Computed values

AgInBi (F-43m) | PBEsol+D3(BJ) | theoretical band gap: 0.00 eV